{"formula": "CrMg3N4", "sg": "Pmn21", "case": "O dopant on a N site (site 2 of 3), 1/16 substitution", "xc": "r2SCAN+rVV10", "remark": "doubtful: it includes the strain energy of another functional's geometry", "ΔE_sub [eV]": -3.09}
{"formula": "Pb2Sn4S3Se3", "sg": "P2/m", "case": "Sb substituting for Sn (site 1 of 2), 1 in 8", "xc": "rev-vdW-DF2", "remark": "doubtful: it includes the strain energy of another functional's geometry", "ΔE_sub [eV]": 1.07}
{"formula": "AlInTe4Zn", "sg": "I-4", "case": "Tl dopant on an In site, 1/8 substitution", "xc": "SevenNet-l3i5+D3(BJ) (machine-learned potential)", "ΔE_sub [eV]": 0.61}
{"formula": "HfK2Se4Sn", "sg": "P2/m", "case": "Ga dopant on a Sn site, 1/4 substitution", "xc": "hybrid DFT (HSE06)", "remark": "doubtful: it includes the strain energy of another functional's geometry", "ΔE_sub [eV]": 0.41}
{"formula": "ordered In0.25Al0.75N", "sg": "Cmmm", "case": "Sc dopant on an In site, 1/4 substitution", "xc": "MACE-MPA-0 (machine-learned potential)", "ΔE_sub [eV]": -4.98}
{"formula": "AsCuLi2", "sg": "P-3m1", "case": "Cd dopant on a Li site, 1/36 substitution", "xc": "DFT (r2SCAN)", "ΔE_sub [eV]": 1.92}
{"formula": "calcium metavanadate", "sg": "C2/m", "case": "In dopant on a vanadium site, 1/6 substitution", "xc": "DFT-PBEsol", "ΔE_sub [eV]": 8.35}
{"formula": "zircon-type hafnium silicate", "case": "Cd dopant on a Hf site, 1/6 substitution", "xc": "TM", "ΔE_sub [eV]": 11.93}
{"formula": "Ca5P8", "sg": "C2/m", "case": "K dopant on a Ca site (site 1 of 3), 1/10 substitution", "xc": "PET-OMat-S (machine-learned potential)", "ΔE_sub [eV]": 2.29}
{"formula": "Cu3Ga2Y", "sg": "P6/mmm", "case": "Sn dopant on a Ga site, 1/12 substitution", "xc": "hybrid DFT (HSE06)", "ΔE_sub [eV]": 0.62}
{"formula": "AgIn3IrPdY3", "sg": "P3", "case": "Sn dopant on an In site, 1/9 substitution", "xc": "DFT-PBEsol", "ΔE_sub [eV]": -0.35}
{"formula": "Cu3S4Ti", "sg": "P-43m", "case": "Se dopant on a S site, 1/16 substitution", "xc": "DFT (r2SCAN)", "ΔE_sub [eV]": 0.23}
{"formula": "AlCaZn", "sg": "C2/m", "case": "Cd dopant on a Zn site, 1/12 substitution", "xc": "DFT (r2SCAN)", "ΔE_sub [eV]": 0.08}
{"formula": "FePd7", "sg": "Fm-3m", "case": "Ni dopant on a Fe site, 1/4 substitution", "xc": "DFT (LDA)", "ΔE_sub [eV]": 0.35}
{"formula": "TiWNi2Si2", "sg": "P21/m", "case": "Mn substituting for Ni (site 2 of 2), 1 in 8", "xc": "hybrid DFT (HSE06)", "ΔE_sub [eV]": 1.95}
{"formula": "CdHg5Te6", "sg": "P1", "case": "Cu dopant on a Hg site (site 3 of 5), 1/10 substitution", "xc": "DFT (r2SCAN)", "ΔE_sub [eV]": 0.52}
{"formula": "wurtzite CdSe", "sg": "P63mc", "case": "Sb substituting for Cd, 1 in 18", "xc": "r2SCAN+D3(BJ)-ATM", "remark": "doubtful: it includes the strain energy of another functional's geometry", "ΔE_sub [eV]": 2.87}
{"formula": "In6Al2P5As3", "sg": "P1", "case": "Si substituting for Al (next to 2 As and 2 P), 1 in 4", "xc": "MACE-MPA-0+D3(BJ) (machine-learned potential)", "ΔE_sub [eV]": 1.25}
{"formula": "NbS", "sg": "P3m1", "case": "Ce substituting for Nb, 1 in 18", "xc": "WC", "remark": "doubtful: it includes the strain energy of another functional's geometry", "ΔE_sub [eV]": -0.20}
{"formula": "B2 nickel monoaluminide", "case": "Ir dopant on an Al site, 1/16 substitution", "xc": "hybrid DFT (HSE06)", "ΔE_sub [eV]": 1.14}
{"formula": "ZrTiFe2Ir2Al2", "sg": "P-4m2", "case": "Zn substituting for Fe, 1 in 8", "xc": "hybrid DFT (HSE06)", "remark": "doubtful: it includes the strain energy of another functional's geometry", "ΔE_sub [eV]": 0.05}
{"formula": "GaAl2P2Sb", "sg": "Imm2", "case": "Bi substituting for Sb, 1 in 5", "xc": "DFT-PBEsol", "ΔE_sub [eV]": 0.61}
{"formula": "Pb3SSeTe", "sg": "P3m1", "case": "As dopant on a Se site (site 2 of 2), 1/6 substitution", "xc": "DFT-PBEsol", "remark": "doubtful", "ΔE_sub [eV]": 1.51}
{"formula": "Ba2SiO2S2", "sg": "P21/m", "case": "Cl substituting for S (5-fold site), 1 in 8", "xc": "MS2", "remark": "doubtful: it includes the strain energy of another functional's geometry", "ΔE_sub [eV]": 1.02}